Calculated properties

Compound	Symmetry	Functional	Stiffness matrix element C11 [GPa]	Stiffness matrix element C12 [GPa]	Stiffness matrix element C13 [GPa]	Stiffness matrix element C33 [GPa]	Stiffness matrix element C44 [GPa]	Stiffness matrix element C66 [GPa]
BaAgAl3	I4mm	r2SCAN	106	18.8	44.8	81.6	44.7	30.2